Simulation summary

formula; space group; system; functional; unit cell dimension a [Å]; cell parameter along the c axis [Å]; mass per unit volume [g cm⁻³]; avg. NN distance r_NN [Å]; shortest center-to-vertex distance in the Si coordination polyhedron [Å]; d_max from Si to its first coordination shell [Å]
tetragonal ordered Sn0.0625Ge0.0625Si0.875; P-42m, no. 111; -1.6% biaxial strain in the (001) plane; PBE; 5.466; 11.24; 2.891; 2.376; 2.359; 2.534